Simulation summary

Calculations on Zr₃ZnPtNiAl₃ (P-6, No. 174) with DFT (LDA) (remark: doubtful: it includes the strain energy of another functional's geometry) yield a formation energy from the elements of -0.75 eV per atom.